Calculated properties

When the (001) surface of AgSb2As (P4mm) is calculated with the study of adsorption in HSE06+D4 (starting from r2SCAN's structures), the E_ads(H) from HSE06+D4 is 0.40 eV.